Computed values

1. LuYAl2O6 [P4/mmm, tetragonal]: r²SCAN+rVV10 electron effective mass m* 0.47 m_e